First-principles data

Calculations on a free pair of neutral silver and bismuth atoms (lowest electronic state found, unrestricted calculation) with scalar-relativistic r²SCAN yield a Nα − Nβ at R = 1.5 Å of 2, a Nα − Nβ at R = 1.6 Å of 2, a Nα − Nβ at R = 1.8 Å of 2, a Nα − Nβ at R = 2 Å of 2, a Nα − Nβ at R = 2.2 Å of 2 and a Nα − Nβ at R = 2.4 Å of 2.
Calculations on the gas-phase dissociative ionization e⁻ + Hdmamp → (CH3)2NCH2C(CH3)2 + OH⁺ + 2 e⁻ (parent molecule: 1-dimethylamino-2-methyl-2-propanol) with ωB97M-V//ωB97X-D3(BJ) yield a minimum energy thermochemically required for the reaction at 0 K of 17.01 eV.
With RPBE//rev-vdW-DF2, we obtain for OH_ads on molybdenum (111) (remark: the same calculation in rev-vdW-DF2 missed its lab check) a formation energy relative to H2O(g) and H2(g) of -0.88 eV.
With r²SCAN ΔSCF on r²SCAN+rVV10 geometries, we obtain for a surface Hf atom (bonded to 6 O and H; 1.7 Å below the adsorbate-free surface's top heavy atom) beside reacted Ta(NMe2)5 (turned into C10H31N5Ta (with H from the slab, on Hf and O)) on hydroxylated (-111) surface of monoclinic HfO2 with 2.3 terminal and 2.3 bridging OH groups per nm² (adsorbate coverage of 0.76 per nm²) (remark: its lab check passed, but had no case like this; other products may be lower; less sure, as electrons probably drifted into a level that the hole pulls down; less sure for a transition metal in a compound) a Hf 4f7/2 BE shift from the substrate signal of 0.17 eV and a final-state contribution to the Hf 4f7/2 core-level shift relative to the substrate peak of -0.05 eV.